potassium yttrium scandium telluride (K2YScTe4) (space group P2/m) by r2SCAN0 → calculated widest DOS gap near the Fermi level EF 2.729 eV, calculated energy gap between occupied and unoccupied states 2.729 eV
(11-20)-oriented Ga3AlN2P2 surface (space group R3m), 5.3 Å film by GGA-PBEsol → surface energy γ 0.8 J m-2